r2SCAN on r2SCAN+rVV10 geometries run on vacuum-separated HfO₂ (100) slab containing 6 cation planes and constructed from the nonpolar orthorhombic structure (space group Pbcn), top and bottom surfaces each with 1 HF added per 30 Å², Miller indices of the 4.9 × 5.7 × 5.2 Å cell (remark: not checked against measurements; sensitive to the arrangement of H) finished: size of the vacuum-level shift from one face to the other = 0.01 eV
r2SCAN+rVV10 run on otherwise hydrogen-covered silicon (111) surface, reaction SiH3Cl(g) → SiH3* + Cl* (dissociative adsorption) at two neighbouring top atoms (bare Si and bare Si), 1.15 nm² simulation cell (remark: this method missed its lab check on barriers) finished: activation energy with respect to the adsorbed reactant = 0.18 eV, transition-state energy relative to the separated reactants = -0.08 eV, reverse reaction barrier = 2.52 eV, effective energy barrier (largest climb from any state to any later state on the path) = 0.18 eV
r²SCAN run on amorphous InGaZnO4, O atom (bonded to 3 Ga; 2.53 Å from the defect) at interstitial H (charge +1; as a hydroxyl; nearest metals Ga at 2.6 Å, In at 2.6 Å, Zn at 2.6 Å, Zn at 2.9 Å and Ga at 3.2 Å) (remark: not checked against measurements; a learned potential made the glass; includes a lasting rearrangement of the glass; without the cell's charged background, about 0.2 eV higher per unit of positive charge; with the core hole its sign may differ) finished: initial-state O 1s core-level binding energy shift relative to the O average in the defect-free film = 0.38 eV, initial-state O 1s core-level shift (CLS) from the same atom's binding energy in the pristine structure = -0.35 eV
r2SCAN + Boltzmann transport with a constant mean free path run on LuAu₃ [Pmmn], relaxed using the r2SCAN functional, a the shortest axis and b the longest (remark: not checked against measurements) finished: transverse orbital magnetoresistance ratio averaged over three axes for field times mean free path of 100 T nm = 2.8 %, transverse orbital magnetoresistance ratio averaged over three axes for field times mean free path of 1000 T nm = 63 %, relative resistivity change from orbital motion in a longitudinal magnetic field, averaged over three axes at Bℓ = 100 T nm = 1.2 %, relative resistivity change from orbital motion in a longitudinal magnetic field, averaged over three axes at Bℓ = 1000 T nm = 17 %
rev-vdW-DF2//r2SCAN+rVV10 run on RuAl(110) surface carrying 4.0 adsorbed bromine atoms per nm², with no adsorbates beforehand, in-plane supercell area: 1.00 nm2 (remark: r2SCAN+rVV10 missed its lab check on level shifts; r2SCAN+rVV10's magnetism here may be an artefact) finished: electron work function = 4.92 eV, work function change upon surface modification = -0.01 eV
r²SCAN run on trivalent silicon center bonded to two Si and one O near the interface of (001) silicon with a SiO₂ interlayer capped by HfO₂ (model 2), 0.5 Å into the Si from interface 1, the upper (001) face of Si against SiO2, total charge 0, reaction: Si• + H2 → Si-H + H (remark: one path at one site in one model; the released atom ends up bonded, not free; the same calculation in HSE06 missed its lab check) finished: IS energy referenced to the separated reactants, neutral dangling bond and gas-phase H₂ = -0.05 eV, apparent reaction barrier measured from the isolated neutral dangling bond and gaseous H₂ = 0.74 eV, final-state energy on the reaction path, measured from the unreacted neutral dangling bond and isolated H₂ = -1.07 eV, reaction energy from isolated reactants to isolated products = 1.01 eV
transition-state theory on ωB97M-V//r2SCAN+rVV10 run on amorphous Si₃N₄ with 4.3 NH₂ and 4.3 NH per 100 Å² of surface, trichloro(cyclopentadienyl)hafnium adsorbed on a full inhibitor layer of acetylacetone (enol) (bound by Hacac + NH2* → C5H7O2* + NH3; 3.4 per nm²), surface cell area 1.16 nm², p = 10 Pa (remark: not checked against measurements; one patch of a glass that a learned potential made; the slab has a lower form; with estimated vibrations) finished: log₁₀ of the equilibrium fractional surface coverage of the undissociated molecule at 250 °C, reactions excluded = -5.5
LDA run on wurtzite AlN alloyed with Sc at 33.3% of the cation sites, (0001) film, 0% biaxial strain, Al₃₂Sc₁₆N₄₈ SQS cell, homogeneous polarization switching via the h-BN-like structure (remark: the same calculation in r2SCAN+rVV10 missed its lab check; real films switch at far lower fields) finished: theoretical intrinsic coercivity from the steepest slope of the polarization-reversal path, forward = 18.7 MV/cm, intrinsic switching field from the maximum slope of the energy path, backward = 18.6 MV/cm